First-principles data

amorphous InGaZnO4 (cooled at 3 K/ps), Ga atom (bonded to 6 O at 1.88 to 2.26 Å), defect-free, quenched sample 8 by LAK on r²SCAN geometries (remark: such values missed their lab check; a learned potential made the glass) => ⁷¹Ga C_Q -11.8 MHz